We ran r²SCAN on Bi3Al5O12 (Ia-3d) and found that its net magnetization is 0.0 μ_B/atom.